Compound	Space group	System	Method	Remark	Result
the aqueous cleavage of the Ge-O bond of GeH2(GeH3)-OH (a cluster model of germanium) by F⁻	-	3 further explicit waters, etchant at 1 mol/L, associative path	r²SCAN-D4/SMD//B3LYP-D4	this method missed its lab check; the change with temperature is unreliable; rough, as its top isn't a saddle	log10 k (Eyring, per bond, k in s⁻¹, 80 °C, 1 M etchant) 0.4
CH3CO(a) → CH2CO(a) + H(a) on the Mo(110) facet	-	-	rev-vdW-DF2	-	stretched C-H bond length in the TS geometry (bond breaking) 1.55 angstrom; abs(ν_imag) at the TS, rigid slab 992 cm-1; net Bader charge of the adsorbate at the transition state -1.27 e; ZPE correction to the forward barrier -0.13 eV
Ru	P63/mmc	step along [-12-10] on the (10-10) surface, unreconstructed, terrace ending in a close pair of planes, one layer high, from the vicinal (20-21) surface with terraces 8.5 Å wide, lowest-energy edge termination in PBEsol, whose least coordinated atom is Ru with 8 neighbours	DFT-PBEsol	such dipoles came out smaller than the few measured ones	electric dipole moment of one repeat length of step (positive for work function change ΔΦ < 0) -0.043 D
yttrium cobalt boride YCo2B2	I4/mmm	r2SCAN structure	r²SCAN + spin-orbit coupling	-	average carrier speed at the Fermi level 5.49 ×10⁵ m/s
gas-phase dissociation TiCl4(NMe3) → TiCl4 + NMe3	-	-	PBE0-D3(BJ)//ωB97X-D3(BJ)	not checked against measurements	ΔE_diss(0 K) 0.70 eV
clean W(110) surface	-	C atom (in C8H10O2Ru; bonded to 2 H, C and Ru; one of 2 alike) of reacted tricarbonyl(2,3-dimethylbutadiene)ruthenium (split into C8H10O2Ru (on W) and CO (on W)), coverage 0.88 per nm²	PBEsol ΔSCF on r²SCAN+rVV10 geometries	its lab check passed, but had no case like this; other products may be lower; a charge-transfer final state, so the main line may lie higher	C 1s binding energy (referenced to the Fermi level, calibrated to one measured line) 283.84 eV
gas-phase reaction Ti(NHMe)(NMe2)3 → TiH(NMe2)3 + HN=CH2	-	-	PBE0-D3(BJ)	not checked against measurements	enthalpy of activation at 298 K (one step) 215.6 kJ mol⁻¹; one-step entropy change on activation at 298 K and 1 bar -21 J/(mol K)
electron-induced loss of a singly charged iodine cation from gas-phase RuI2(CO) leaving neutral RuI(CO) and 2 free electrons	-	-	B2GP-PLYP-D3(BJ)//ωB97X-D3(BJ)	not checked against measurements; includes a large, rough spin-orbit shift; a ground state's spin is unsure	thermodynamic threshold energy at 0 K 12.79 eV
the gas-phase reaction MoCp(CO)2(NO) → MoCp(CO)2 + NO	-	-	PBE0-D3(BJ)	not checked against measurements; a ground state's spin is unsure	reaction enthalpy for bond cleavage at 298 K 337.2 kJ mol⁻¹; ΔS(298 K, 1 bar) for the reaction 173 J/(mol K)
the reaction Hf(N(CH3)2)2N* → Hf(N(CH3)2)N* + N(CH3)2* on Hf/N-terminated HfN(100)	-	-	harmonic transition-state theory on r²SCAN+rVV10//rev-vdW-DF2	the same calculation in rev-vdW-DF2 missed its lab check on barriers; the program warned about an electronic state; the saddle has no imaginary mode on a rigid slab	log10 of the reverse reaction rate per site in s⁻¹ at unit coverages and 300 °C 7.2
amorphous TiO2 with 4.1 OH per nm²	-	reaction Ru(cymene)(chd) → Ru(cymene)* + chd (Ru(cymene)(chd) = (1,3-cyclohexadiene)(p-cymene)ruthenium), 1.46 nm² cell, gas at 10 Pa	transition-state theory on r²SCAN+rVV10	this method missed its lab check on sticking probabilities; a higher saddle may lie on the way; a lower path may exist; a spin crossing wasn't calculated; one patch of a glass that a learned potential made; the saddle covers only part of the step; with estimated vibrations	log10 of the forward prefactor in s⁻¹ at 250 °C, with the adsorbed state as the initial state 12.2; log10 of the rate constant from the adsorbed state in s⁻¹ at 250 °C -3.5
gaseous GaMe2Ph⁺	-	doublet, cation of: dimethyl(phenyl)gallium	ωB97X-D3(BJ)	-	shortest center-to-ligand Ga-C distance 1.929 angstrom; center-to-ligand d_max(Ga–C) 2.143 angstrom; minimum bond angle θ(C–Ga–C) 104 degrees; widest angle at gallium between two Ga–C bonds 145 degrees
gas-phase dissociative ionization e⁻ + MgMe(OH) → Mg(OH)⁺ + CH3 + 2 e⁻	-	-	CCSD(T)//ωB97X-D3(BJ)	not checked against measurements	thermodynamic threshold energy at 0 K 10.12 eV
initially bare wurtzite ZnO(10-10) with 0.7 × 10¹⁴ O cm⁻² each replaced by 2 Cl	-	removal of one surface atom as ZnCl2(g), 1.34 nm² cell	RPBE//r²SCAN+rVV10	not checked against measurements; an upper bound	lowest-energy removal cost among the sites examined, any ligands taken off the surface 1.74 eV
non-crystalline In-Ga oxide of metal composition In:Ga = 2:1	-	O atom (bonded to 3 In and 1 Ga; 3.29 Å from the defect) at interstitial H (charge -1; as a hydroxyl; nearest metals Ga at 2.3 Å, In at 2.6 Å, Ga at 2.7 Å, In at 3.0 Å and Ga at 3.5 Å)	LAK on r²SCAN geometries	such values missed their lab check; a learned potential made the glass; it may ionize in a larger cell; metals trap two of the electrons, and in HSE06 such forms are almost never as stable as charge +1; includes a lasting rearrangement of the glass	¹⁷O NMR quadrupolar coupling parameter C_Q 2.99 MHz
strontium subnitride	R-3m	r2SCAN structure	LAK + Boltzmann transport with a constant mean free path	not checked against measurements; without dispersion, so weakly bound layers or chains may lie too far apart	transverse orbital magnetoresistance Δρ/ρ at Bλ = 100 T nm (averaged over three axes) 0.20 %; transverse orbital magnetoresistance Δρ/ρ at Bλ = 1000 T nm (averaged over three axes) 16 %; longitudinal orbital MR ratio [ρ(B) − ρ(0)]/ρ(0) at Bℓ = 100 T nm, three-axis mean 0.17 %; longitudinal orbital MR ratio [ρ(B) − ρ(0)]/ρ(0) at Bℓ = 1000 T nm, three-axis mean 15 %
B3 aluminum arsenide	-	iron at the aluminum position (Fe_{Al}), charge -1, 4 unpaired electrons, no free-carrier scattering, 1e20 defects/cm³	HSE06 (partly with r²SCAN force constants) + T-matrix and Boltzmann transport	the same calculation in r2SCAN missed its lab check on dopants that give free carriers; the defect's scattering is probably a little low; leaves out scattering by the defect's spin or reorientation	average defect scattering rate of 0.5 THz phonons from the force-constant difference alone 0.011 ns⁻¹; average defect scattering rate of 1 THz phonons from the force-constant difference alone 0.20 ns⁻¹; average defect scattering rate of 1.5 THz phonons from the force-constant difference alone 1.3 ns⁻¹; average defect scattering rate of 2 THz phonons from the force-constant difference alone 8.7 ns⁻¹; average defect scattering rate of 3 THz phonons from the force-constant difference alone 51 ns⁻¹; average defect scattering rate of 4 THz phonons from the force-constant difference alone 33 ns⁻¹
tantalum nitride	P-62m	interstitial fluorine (F_{i}) diffusion, on the way F takes a site of N and pushes that atom out, in the fastest direction, along [001]	PBEsol + harmonic transition-state theory on rescaled r²SCAN geometries and vibrations	not checked against measurements; a lower path may have been missed	log10 of the diffusion coefficient in m²/s at 100 °C -65.3; log10 of the diffusion coefficient in m²/s at 400 °C -38.8; log10 of the diffusion coefficient in m²/s at 800 °C -26.5; diffusion activation energy Q (from the slope of the Arrhenius plot at 400 °C) 4.40 eV; log₁₀ of the diffusivity prefactor in m²/s at 400 °C -5.8
an isolated pair of neutral H and Al atoms	-	lowest electronic state found, relative to the separate atoms	scalar-relativistic LDA	not checked against measurements	interaction energy at a separation of 0.25 Å 216.4 eV; interaction energy at a separation of 0.3 Å 148.9 eV; interaction energy at a separation of 0.35 Å 108.1 eV; interaction energy at a separation of 0.4 Å 81.88 eV; interaction energy at a separation of 0.45 Å 63.92 eV; interaction energy at a separation of 0.5 Å 50.86 eV
fourth transition state in the aqueous cleavage of the Si-N bond of Si(NHSiH3)2(NH2)-NHSiH3 (a cluster model of silicon nitride) by HF2⁻	-	3 further explicit waters, etchant at 1 mol/L, associative path; at this point: Si-N breaks	ωB97M-V/SMD//B3LYP-D4	-	Si-N Wiberg bond order (bond to the leaving group) 0.17; IAO-derived charge of the silicon center 1.80 e; IAO atomic charge on the departing N atom -1.00 e
AlHF2 adsorbed on Ir(111)	-	-	r²SCAN+rVV10//rev-vdW-DF2	the same calculation in rev-vdW-DF2 missed its lab check; a bond is so stretched that an adsorbate may be little more than its pieces	ΔE_ads (negative for stable adsorption) -3.12 eV; formation energy referenced to solid Al and gas-phase HF and H2 -5.29 eV
dissociation of adsorbed CH3CH(CH3)OH into adsorbed CH3CH(CH2)OH and H on PF3-precovered Rh(111) (3.0 PF3 per nm²)	-	1.01 nm² cell	r²SCAN+rVV10//rev-vdW-DF2	the same calculation in rev-vdW-DF2 missed its lab check on clean surfaces' barriers; the slab's lower magnetic state isn't used	forward activation barrier from the adsorbed reactant 0.74 eV; transition-state energy relative to that on the clean surface, both referenced to the gas phase -0.05 eV
perovskite-type SrHfO3 with 2 Y and 1 vacancy, both on the Sr sublattice, per 8 formula units	-	lowest arrangement found, stress-free, space group Pm, pseudocubic axes a ≤ b ≤ c	DFT-PBEsol	not checked against measurements	lattice parameter a 4.012 angstrom; lattice constant b 4.036 angstrom; c-axis length 4.047 angstrom; cell volume per formula unit 65.52 Å^3; average bond angle at anions shared by neighboring octahedra 152.1 degrees; maximum deviation of the cell angles from 90° 1.1 degrees
α-cristobalite SiO2(101) with 4.9 single silanols per nm²	-	O atom (in C6H20Hf2N3O3; bonded to H and 2 Hf) of the adsorbed product of the step Hf-O-H* + Hf(NMe2)4 → Hf-O-Hf(NMe2)3* + HNMe2 (earlier: HfCl4 binds at O-H and loses Cl as HCl, then H2O replaces the grafted group's Cl with OH, releasing HCl (three times)), coverage 0.61 per nm²	HSE06 ΔSCF on r²SCAN+rVV10 geometries	its lab check passed, but had no case like this; the product may have lower forms	O 1s BE (vs. E_vac of the adsorbate-free surface, one-point calibration to experiment) 537.76 eV; ΔEB(O 1s) relative to the substrate line -0.19 eV